First-principles data

Task: estimate the HSE06 on r2SCAN geometries result for an O atom (bonded to 2 Ga and 2 Zn at 1.91 to 2.01 Å) in Ga-Zn-O in the amorphous phase (Ga:Zn at. ratio 1:1) (undefected host, quenched structure no. 8) (remark: such values missed their lab check; a learned potential made the glass; the sign means little, as η is near 1).
Answer: electric quadrupole coupling constant C_Q of the O-17 nucleus 2.02 MHz

Q: What does DFT-r2SCAN give for an O atom (bonded to 1 In, 1 Ga and 2 Zn; 2.70 Å from the defect) at interstitial H (charge -1; as H on metal; nearest metals Zn at 1.7 Å, Ga at 1.9 Å, Ga at 2.8 Å, In at 2.8 Å and Zn at 2.9 Å) in amorphous 1:3:6 indium-gallium-zinc oxide (remark: such values missed their lab check; a learned potential made the glass; usually not the lowest form at this charge)?
A: The electric quadrupole coupling constant C_Q of the O-17 nucleus is 1.74 MHz and the quadrupole asymmetry parameter η is 0.89.